DFT results

When Bi on Si's site next to Pt on Si's site in diamond cubic Si (space group Fd-3m) (charge 0, spin 1/2, about Cs symmetry, nucleus: Bi with 3 Si at 2.62 to 2.63 Å and 1 Pt at 2.65 Å, part of the defect, 2.65 Å from the atom with the most spin) is calculated with DD-PBE0 on HSE06 geometries (remark: the ground state is unsure; the isotropic part lacks core polarization), the isotropic ²⁰⁹Bi hyperfine coupling a is 3543 MHz and the axial ²⁰⁹Bi hyperfine coupling b (A∥ = a + 2b) is 132 MHz.